DFT results

We ran r2SCAN+rVV10 on a film of P4/mmm FePt(100) on I-42d CuGaS2(110) (remark: this method failed a lab check: work of separation) and found that its interface separation energy is 1.71 J m-2. When a Cu3Au(111)/W-terminated WC(0001) stack is calculated with r2SCAN+rVV10, the work of interfacial separation per unit area is 3.84 J m-2, the interfacial work of adhesion (bounded above by 2γ of the metal) is 3.26 J m-2, the contact angle is 0 degrees and the interlayer distance at the interface is 2.25 Å.